Calculated properties

ordered In0.5Al0.5N (space group P3m1) was studied in LDA, where its theoretical band gap equals 0.63 eV. In the lab, In0.5Al0.5N (alloy, wurtzite, P63mc) shows an optical gap of 2.56 eV (film, sputtered on sapphire, degenerate n-type 10^20-10^21 cm-3, Burstein-Moss shifted).
Within LDA, Ti2S3Se (space group P3m1) (-2.4% biaxial strain in the (0001) plane) is found to have a theoretical band gap of 0.00 eV.